HSE predicts that B_i in 4H-silicon carbide (4H polytype, charge 0, spin 1/2, about Cs symmetry, nucleus: C with 4 Si at 1.84 to 1.91 Å, 2.63 Å from the atom with the most spin, mean of 2 alike) (remark: this charge is never the stable one) has a smallest-magnitude principal component of the carbon-13 HFC tensor of 17.3 MHz, an A(¹³C) principal value (second largest in magnitude) of 17.4 MHz, a principal ¹³C hyperfine coupling constant of largest magnitude of 25.8 MHz and a core polarisation term of the ¹³C isotropic HFCC of -2.17 MHz.